Task: estimate the r²SCAN+rVV10//rev-vdW-DF2 result for the reaction cyclo[CCHCHCHCH]* → cyclo[CCCHCHCH]* + H* on Al/Cu-terminated η2-CuAl(001) (axes b < c < a) (remark: not checked against measurements).
Answer: ΔE$_{rxn}$ (species adsorbed separately) 0.35 eV

Task: estimate the r²SCAN ΔSCF on HSE06 geometries result for a Ga atom (bonded to 2 O at 1.84 to 1.97 Å and 2 N at 1.94 to 1.95 Å; 2.1 Å from the defect's centre; 0.3 Å into the GaN from the interface at the Ga face (0001) of GaN) at interstitial H (charge +1; 1.3 Å into the GaN from the interface at the Ga face (0001) of GaN) in a stack of Al$_{2}$O$_{3}$ layer on the (0001) surface of GaN (remark: atoms' shifts narrowly missed their lab check; one small model of the interface; the glass has partly ordered).
Answer: Ga 2p core-level shift (CLS) referenced to the same atom in the defect-free cell 0.97 eV

Task: estimate the r²SCAN+rVV10 result for the ligand transfer O* + CF4 → O-CF3* + F*, which hands F to a top Al atom (originally bonded to 3 O) on clean amorphous Al$_{2}$O$_{3}$ surface (lateral cell area of 1.11 nm²) (remark: one patch of a glass that a learned potential made).
Answer: transition-state Bader charge of the reacting O atom -1.50 e, transition-state Bader charge of the reacting Al atom 2.58 e, transition-state Bader charge of the reacting C atom 2.45 e and transition-state Bader charge of the reacting F atom -0.74 e

Task: estimate the ωB97M-V/SMD//B3LYP-D4 result for the aqueous GeH(SiH$_{3}$)$_{2}$-OH + HF + H$_{3}$O⁺ reaction (Ge–O cleavage, SiGe cluster model) (3 more waters included explicitly, 1 mol dm⁻³ etchant with its components already associated, proceeds associatively) (remark: this method missed its lab check; no saddle was found, so a constrained structure stands in for it).
Answer: ΔE(TS2, Ge–O cleavage) relative to separated reactants -45.5 kJ mol⁻¹

Task: estimate the rev-vdW-DF2 result for SiClCH2CHCH2 adsorbed on Ni/Si-terminated NiSi(010) (axes b < a < c).
Answer: adsorbate net charge from Bader charge analysis -1.10 e, adsorption-induced work function shift Δφ for a surface area of 1.16 nm² per adsorbate -0.08 eV and upper end of the adsorbate's harmonic vibrational spectrum 2977 cm⁻¹

Q: What does HISS give for a N$_{\mathrm{O}}$ center in sinoite (disilicon dinitride oxide) (total magnetic moment 1 μB for q = 0 and 0 μB for q = -1) (remark: such values missed their lab check)?
A: The E$_{rel}$ (q = 0, from the q = -1 geometry) is 1.15 eV, the S (q = 0, from the q = -1 geometry) is 17, the effective vibrational energy ħΩ of the charge 0 state along the 0/-1 configuration coordinate is 61 meV, the E$_{rel}$ (q = -1, from the q = 0 geometry) is 1.18 eV, the S (q = -1, from the q = 0 geometry) is 17 and the effective vibrational energy ħΩ of the charge -1 state along the 0/-1 configuration coordinate is 62 meV.

Q: What does LAK on r²SCAN geometries give for an O atom (bonded to 1 In, 1 Ga and 2 Zn at 1.92 to 2.23 Å) in amorphous InGaZnO$_{4}$ cooled from the melt at 3 K/ps (sample 6, generated by quenching, no defect introduced) (remark: such values missed their lab check; a learned potential made the glass)?
A: The ¹⁷O quadrupole coupling C_Q (eQV_zz/h) is 2.81 MHz.

Q: What does r2SCAN meta-GGA give for an O atom (bonded to 1 In and 3 Zn; 3.86 Å from the defect) at interstitial H (charge +1; as a hydroxyl; nearest metals Zn at 2.4 Å, Zn at 2.4 Å, Zn at 2.5 Å, Zn at 2.6 Å and In at 2.6 Å) in amorphous indium zinc oxide with an atomic In:Zn ratio of 1:2 (remark: such values missed their lab check; a learned potential made the glass)?
A: The ¹⁷O quadrupole coupling C_Q (eQV_zz/h) is -2.66 MHz and the EFG tensor asymmetry is 0.65.

Task: estimate the r²SCAN+rVV10 on rescaled PBEsol geometries result for a kink in the close-packed type-B ledge, whose riser is a triangular microfacet, on the (111) surface of cubic platinum (Pt) in #225 (non-reconstructed (9 11 5) vicinal model, 6.9 Å between kinks, 8.0 Å terraces) (remark: this method missed its lab check).
Answer: kink formation energy E$_{k}$ 315 meV, average distance between independent, thermally generated kinks as estimated at 25 °C 29000 nm, average distance between independent, thermally generated kinks as estimated at 200 °C 310 nm and average distance between independent, thermally generated kinks as estimated at 400 °C 32 nm

Task: estimate the harmonic transition-state theory on rev-vdW-DF2 result for dissociation of adsorbed Ru(1,3-cyclohexadiene)(CO)$_{3}$ into Ru(cyclo[CH$_{2}$CHCHCHCHCH])(CO)$_{3}$* and H* over Ru(10$\bar{1}$5) at a precoverage of 5.9 CO per nm² (1.69 nm² cell, chd: 1,3-cyclohexadiene) (remark: this method missed its lab check on clean surfaces' barriers; the barrier may be far too high, as the path may not begin at the reactant's lowest pose).
Answer: base-10 logarithm of the forward reaction rate constant in s⁻¹ at 200 °C -1.9, base-10 logarithm of the forward reaction rate constant in s⁻¹ at 300 °C 0.8 and base-10 logarithm of the forward reaction rate constant in s⁻¹ at 400 °C 2.7

Q: What does rev-vdW-DF2//r²SCAN+rVV10 give for the reaction SiH3(NiPr2) → SiH3* + NiPr2* (dissociative adsorption) on clean InP(110) (1.47 nm² slab cell) (remark: not checked against measurements)?
A: The ΔE$_{ads}$ before reaction (negative if bound) is -0.70 eV, the ΔE$_{rxn}$ from the separated reactants to the product is -0.26 eV and the reaction energy ΔE, separated reactants → product, at the most favorable site found is -0.35 eV.

Task: estimate the rev-vdW-DF2 result for an ordered monolayer of the thiol C12H26S (R-SH → RS* + ½ H2, R = dodecyl) on bare Nb(110) substrate (3.72 molecules per square nanometre, with 2 in the computational cell) (remark: not checked against measurements).
Answer: per-molecule reaction energy ΔE$_{r}$ (from the uncoated surface and gaseous reactant, ΔE$_{r}$ < 0 favorable) -3.67 eV, reaction energy per unit area relative to the uncoated surface and gas-phase molecules (negative = favorable) -13.7 eV/nm² and substrate workfunction (WF) before SAM deposition 4.69 eV

Task: estimate the harmonic transition-state theory on optB88-vdW//rev-vdW-DF2 result for the reaction Ti(CH3)Cl3* → Ti(CH2)Cl3* + H* on Al-terminated Al3Ti(110) precovered with 7.1 CH3 per nm² (1.4 nm² cell) (remark: the same calculation in rev-vdW-DF2 missed its lab check on clean surfaces' barriers; an adsorbed state may be short-lived; the layer has a lower arrangement that the search missed; the layer rearranges into a higher form than its reference, and a lower one may exist; the search may have missed a lower arrangement of the layer; the layer is metastable; a lower path may have been missed; may be too fast, as any rise to the separated fragments isn't counted).
Answer: base-10 logarithm of the forward reaction rate constant in s⁻¹ at 200 °C -9.0, base-10 logarithm of the forward reaction rate constant in s⁻¹ at 300 °C -5.4 and base-10 logarithm of the forward reaction rate constant in s⁻¹ at 400 °C -2.8

Q: What does LAK on r²SCAN geometries give for a Ga atom (with a share of the trapped electrons; neighbours O at 1.88, 1.90 and 1.91 Å; nearest metal Zn at 2.42 Å; 4.68 Å from the defect) at interstitial H (charge -1; as a hydroxyl; nearest metals Ga at 2.5 Å, Zn at 2.6 Å, Zn at 2.7 Å, Zn at 2.8 Å and Ga at 2.8 Å) in amorphous gallium zinc oxide with an atomic Ga:Zn ratio of 1:2 (remark: such values missed their lab check; a learned potential made the glass; metals trap two of the electrons, and in HSE06 such forms are almost never as stable as charge +1)?
A: The C_Q(⁷¹Ga) is -13.4 MHz and the EFG tensor asymmetry is 0.54.

Task: estimate the ωB97M-V//r²SCAN+rVV10 result for the reaction Li* + F* + Hdmae(g) → Li(dmae)* + HF(g) (dmae = 2-dimethylaminoethoxide) at a top Li atom (originally bonded to 5 F) on LiF(100) (1.18 nm² cell) (remark: not checked against measurements).
Answer: energy of reaction for ligand uptake 0.64 eV

Q: What does HSE06 on r²SCAN geometries give for bulk CdTe (F-43m) in which 6.25% of the tellurium sites are occupied by nitrogen (impurity density 9.0×10²⁰ cm⁻³) (periodic doping, neutral charge state, lattice vectors held at pristine r2SCAN+rVV10 values, SOC off) (remark: not checked against measurements)?
A: The free-hole density normalized to the dopant density (p/N$_{dop}$) is 1 and the calculated host bandgap before doping is 1.545 eV.

Q: What does DD-PBE0 give for a substitutional fluorine impurity (F_O) in amorphous In-Ga-Zn-O of composition In:Ga:Zn = 3:1:1 (on a fourfold-coordinated O site with Zn (2.00, 2.06 Å) and In (2.12, 2.21 Å) neighbors in the defect-free host) (remark: a learned potential made the glass; not checked against measurements; one site in one model)?
A: The Fermi level, counted upwards from the conduction band minimum, at which the ion takes two electrons and parts into a neutral O vacancy and a distant ion (charge +1) is 0.57 eV.

Task: estimate the HISS + transition-state theory with r²SCAN prefactors result for amorphous indium zinc oxide (In:Zn = 1:3 in atomic ratio) with interstitial hydrogen (realization no. 3 of the 153-atom cell) (remark: a learned potential made the glass; the activation energy is too high, to judge by measurements).
Answer: defect diffusivity at 100 °C in charge state +1, as log10(D in cm²/s) -21.4

Task: estimate the RPBE-D3//r²SCAN+rVV10 result for NO/fluorinated w-ZnO(10$\bar{1}$0) (11.9 F nm⁻²) (molecular adsorption, coverage 0.75 nm⁻²) (remark: not checked against measurements; the gap nearly closes, so it's sensitive to the cell and method; the surface is metastable, as it has a lower form).
Answer: E$_{ads}$ (negative for stable adsorption) -0.24 eV

Task: estimate the HISS result for a Si$_{\mathrm{Hf}}$ center in ferroelectric orthorhombic hafnium oxide (net magnetization 0 μB (q = 0), 1 μB (q = -1), metastable geometry for q = 0) (remark: such values missed their lab check).
Answer: E$_{rel}$ (q = 0, from the q = -1 geometry) 2.32 eV, S (q = 0, from the q = -1 geometry) 52, effective vibrational energy ħΩ of the charge 0 state along the 0/-1 configuration coordinate 42 meV, effective vibrational energy ħΩ of the charge -1 state along the 0/-1 configuration coordinate 27 meV and photoluminescence linewidth at 0 K for recombination of a valence-band hole with the defect in charge state -1 0.49 eV

Q: What does transition-state theory on r²SCAN+rVV10 give for a single Zr atom adsorbed on Al(110) (remark: this method missed its lab check on barriers; the adatom is metastable, as it's lower once it enters or rearranges the surface)?
A: The per-path rate constant for hopping in the direction with the second-lowest barrier at 25 °C is 2.1e-26 s⁻¹, the per-path rate constant for hopping in the direction with the second-lowest barrier at 100 °C is 1e-18 s⁻¹, the per-path rate constant for hopping in the direction with the second-lowest barrier at 250 °C is 5.7e-10 s⁻¹ and the per-path rate constant for hopping in the direction with the second-lowest barrier at 400 °C is 4.1e-05 s⁻¹.

Task: estimate the r²SCAN ΔSCF result for a Ga atom (neighbours O at 1.83, 1.86 and 1.92 Å; H at 1.54 Å; nearest metal In at 3.09 Å; 1.54 Å from the defect) at an O vacancy holding two H (charge 0; as two H on metals; the missing O was bonded to 2 Ga and 1 Zn; nearest metals Ga at 1.7 Å, Zn at 2.6 Å, Ga at 2.6 Å, Ga at 3.1 Å and Ga at 3.1 Å) in amorphous InGaZnO_x (In/Ga/Zn molar ratio 1/2/1) (remark: not checked against measurements; a learned potential made the glass; includes a lasting rearrangement of the glass).
Answer: Ga 2p binding energy relative to the average for gallium in the defect-free film 0.19 eV

Task: estimate the r²SCAN with semicore states result for a Zn atom (bonded to 4 O at 1.92 to 2.10 Å) in amorphous InGaZnO_x (In/Ga/Zn molar ratio 2/1/3) (sample 7, generated by quenching, no defect introduced) (remark: such values missed their lab check; a learned potential made the glass).
Answer: zinc-67 quadrupolar coupling C_Q 29.8 MHz

Task: estimate the r2SCAN meta-GGA result for a Ga atom (bonded to 4 O; 3.88 Å from the defect) at interstitial H (charge +1; as a hydroxyl; nearest metals In at 2.7 Å, In at 2.7 Å, In at 2.8 Å, Ga at 3.0 Å and Ga at 3.4 Å) in amorphous indium gallium oxide with an atomic In:Ga ratio of 1:1 (remark: such values missed their lab check; a learned potential made the glass).
Answer: C_Q(⁷¹Ga) 12.7 MHz and EFG tensor asymmetry 0.86

Task: estimate the r²SCAN+rVV10 result for the band of the symmetric N-H stretch of NH2 bonded to Hf and N (one mode per cell) at the reacting site after the step N-HfCl3* + N2H4 → N-HfCl2(NHNH2)* + HCl (earlier: HfCl4 binds at N-H and loses Cl as HCl) on β-Si$_{3}$N$_{4}$(0001) with NH$_{2}$ and NH coverages of 6.0 and 6.0 nm⁻² (lateral cell size 1.5 nm²) (remark: such values missed their lab check in r2SCAN+rVV10; the product may have lower forms).
Answer: harmonic normal-mode frequency 3404 cm⁻¹, Morse-estimated fundamental ν$_{01}$ 3233 cm⁻¹ and ν̃_harm with H replaced by ²H 2454 cm⁻¹

Task: estimate the HSE06-D3(BJ)//r²SCAN+rVV10 with a ωB97M-V cluster correction result for the etch step (*Ge)(*GeH)2Ge• + NF3(g) → (*Ge)(*GeH)2GeF + NF2(g) (the dangling bond taking F from NF3) on H-terminated Ge(110) (one H per surface Ge atom) (periodic slab with a lateral area of 1.36 nm²) (remark: not checked against measurements).
Answer: energy of adsorption before reaction (negative = favourable) -0.12 eV, energy of reaction for infinitely separated reactants and products -2.32 eV, energy of the adsorbed products relative to the separated reactants -2.45 eV and E$_{des}$ of the gaseous product 0.12 eV

Task: estimate the BEEF-vdW on rescaled rev-vdW-DF2 geometries result for Zr_Co in CoSi(100) (Co/Si-terminated, site depth 3.0 Å) (remark: the same calculation in rev-vdW-DF2 missed its lab check on pure metals).
Answer: impurity segregation energy, E(this site) − E(same site type 4.3 Å deep) -1.11 eV

Q: What does r2SCAN meta-GGA give for an unsupported 0.67-nm-thick nanosheet with (100) faces, made of tetragonal niobium phosphide (NbP) in #109 (4 atomic planes, ordered array of 2.6 Cl adatoms per nm² on the upper surface)?
A: The relaxed interlayer distance between layers 1 and 2 from the top is 1.551 angstrom, the relaxed interlayer distance between layers 2 and 3 from the top is 1.742 angstrom and the relaxed interlayer distance between layers 3 and 4 from the top is 1.554 angstrom.

Q: What does rev-vdW-DF2//r²SCAN+rVV10 give for the reaction I(g) → I(surface) on bare 2×2-reconstructed Si(111) containing adatoms and rest atoms, following iodine adsorption to 7.8 × 10¹⁴ cm⁻² (lateral cell area of 1.53 nm²) (remark: r2SCAN+rVV10 missed its lab check on metals; a rebuilt layer, which a real surface needn't reach)?
A: The mean energy of reaction for building up this coverage from zero is -2.67 eV.

Q: What does r2SCAN meta-GGA give for In on Ga's site next to interstitial F in wurtzite GaN in P63mc (charge -1, Cs symmetry) (remark: further local modes may be missing)?
A: The average distance between the defect F atom and 3 neighboring Ga atoms is 2.005 angstrom and the net spin magnetic moment is 0 μB.

Task: estimate the binary-encounter-Bethe (BEB) theory on G0W0 levels//ωB97X-D3(BJ) result for gaseous TiOF (name: fluorooxotitanium) (remark: not checked against measurements).
Answer: maximum total ionisation cross section by electron impact 7.08 Å² and electron ionization (EI) cross-section peak energy 96 eV

Task: estimate the HSE06+D3(BJ) result for interstitial hydrogen near the interface between amorphous HfO$_{2}$ and monolayer MoS$_{2}$ (depth 0.4 Å in 1L-MoS$_{2}$ (from interface 2), 1 O neighbours at q = +1, 1 S neighbours at q = -1) (remark: one site in one model).
Answer: total spin magnetisation in charge state +1 0.00 μB, distance from the H atom to its nearest bonded neighbor, O, in the +1 charge state 0.961 angstrom and IAO-based partial atomic charge on H at total charge +1 0.36 e